DFT results

AlMgZr (#189), cadmium-on-aluminum substitution (next to 2 Al, 3 Mg and 6 Zr), 1 in 9; DFT-PBEsol; electronic density of states near the Fermi level (within about 0.4 eV): 0.594 states/eV per atom
Ge₂HfNi₃ (#194); hybrid DFT (HSE06); electronic density of states near the Fermi level (within about 0.4 eV): 0.410 states/eV per atom
MgPPt₅ (#123), sulfur-on-phosphorus substitution, 1 in 4; OFR2; electronic density of states near the Fermi level (within about 0.4 eV): 0.382 states/eV per atom
Al₆Co₅Ir (#12); hybrid DFT (HSE06); electronic density of states near the Fermi level (within about 0.4 eV): 0.270 states/eV per atom
HfN₄Ti₅V₂ (#6); DFT (r2SCAN); electronic density of states near the Fermi level (within about 0.4 eV): 0.532 states/eV per atom
AgAl₃Ba (#107); v2-sregTM; electronic density of states near the Fermi level (within about 0.4 eV): 0.455 states/eV per atom
AlY₄Zn₃ (#47); DFT (LDA); electronic density of states near the Fermi level (within about 0.4 eV): 0.822 states/eV per atom
C₃N₄Ti₂W₅ (#156), oxygen-on-nitrogen substitution (site 3 of 4), 8.33% O; v2-sregTM; electronic density of states near the Fermi level (within about 0.4 eV): 0.365 states/eV per atom